Calculated properties

At the HSE06 level, a Si DB backed by three Si atoms near the Si(001)/SiO$_2$ interface, interface model 3 (0.8 Å into the Si from interface 2, total charge -1, reaction: Si-H + H in a bond of the channel → bare Si + H2) (remark: one path at one site in one model; the bonds that change differ from those named; this method missed its lab check) shows an energy of the transition state relative to the neutral dangling bond alone, H2 in the gas and an electron at the conduction edge of Si of 1.03 eV.